Calculated properties

Crystal	Symmetry	System	Theory	Remark	Griffith work of fracture after relaxation (both fracture surfaces together) [J m-2]
Ir	Fm-3m	cleavage through a sheet of Nb on Ir sites in the (111) plane, 3.91 Nb per nm² or 1 per 4 primitive cells of the plane, neutral cell, cut between atomic planes 2.22 Å apart	r²SCAN	not checked against measurements	5.18